ScBS<sub>3</sub> (space group #167) was studied in PET-MAD-S 1.6 (machine-learned potential), where its K<sub>0</sub> equals 77 GPa.

Within PBEsol, YScPd<sub>2</sub> (space group #225) is found to have a K<sub>0</sub> of 110 GPa.

AgRhGeS4 (space group Imma) was studied in PBEsol, where its K<sub>0</sub> equals 100 GPa.

CaPd2P2 (space group P4/mmm) was studied in HSE06, where its K<sub>0</sub> equals 112 GPa.

Within PBEsol, MgHfPdIn (space group #216) is found to have a K<sub>0</sub> of 109 GPa.

In<sub>2</sub>GaP<sub>2</sub>Sb (space group #8) was studied in PET-OMat-S (machine-learned potential), where its K<sub>0</sub> equals 53 GPa.

B2 ScPt was studied in PBEsol, where its K<sub>0</sub> equals 152 GPa.

Y3NiAl5 (space group P-62m) was studied in HSE06, where its K<sub>0</sub> equals 86 GPa.